First-principles data

## titanium disilicide (Cmcm), V_Si–S complex, lowest-energy Si site, S coordinated by 8 Si and 4 Ti
r²SCAN results
lowest of the three local vibrational mode energies of S (host atoms fixed): 28 meV
intermediate ħω of the three localized S modes in a rigid host lattice: 29 meV
ħω_max of the three S modes (fixed host): 31 meV